1. TiTaCr₄ (#216), neutral vacancy on the Ti sublattice (VTi), calculated in a cell of 24 atoms: HISS density of states within about 0.4 eV of the Fermi level 0.492 states/eV per atom
2. BaLa₅Sb₆ (#12): r²SCAN density of states within about 0.4 eV of the Fermi level 0.519 states/eV per atom